TASK run on S [Cmme] (remark: doubtful) finished: m_e* = 0.57 m_e
mTASK run on Cu1 Ga1 Si1 Te4 [I-4], lattice fixed to that of CuInSiTe4 finished: m_e* = 0.26 m_e
r2SCAN+D3(BJ) run on Cl5 N2 P1 [P1] (remark: doubtful) finished: m_e* = 3.73 m_e
GLLB-SC run on N [C2/m], under 0.5 GPa pressure (remark: doubtful: the differences between the cells may be largely numerical noise or rounding) finished: m_e* = 2.33 m_e
GLLB-SC run on Li2O [Pnma], +3% biaxial strain in the (100) plane finished: m_e* = 0.79 m_e
r²SCAN run on Lu3NbO7 [Cmcm], on the lattice of La3NbO7 (remark: doubtful) finished: m_e* = 1.05 m_e
LDA run on ordered Mg0.4Cd0.4Hg0.2Te [Cm], (001)-plane biaxial strain: -2% finished: m_e* = 0.09 m_e
r²SCAN run on S1 Zn1 [P3m1], (10-10)-plane biaxial strain: +2% finished: m_e* = 0.19 m_e; vs expt.: unstrained S1 Zn1 (phase not stated): electron mass = 0.27 m_e